First-principles data

formula, system, functional, remark, "core-level Mo 3d5/2 binding energy (from the Fermi level, calibrated to one measured line) [eV]", core-level Mo 3d5/2 binding-energy shift (relative to the substrate's own line) [eV], initial-state part of the Mo 3d5/2 shift (relative to the substrate's own line) [eV], final-state (screening) part of the Mo 3d5/2 shift (relative to the substrate's own line) [eV]
adsorbate-free Mo(110), "surface Mo atom (bonded to 10 Mo, and to Cl of the adsorbate; level with the adsorbate-free surface's top heavy atom; one of 4 alike) beside reacted TiCl4 (split into Cl2Ti (on Mo) and 2 × Cl (on Mo)), coverage 0.89 per nm²", r2SCAN ΔSCF on r2SCAN+rVV10 geometries, "its lab check passed, but had no case like this; other products may be lower", 227.73, -0.17, -0.06, -0.11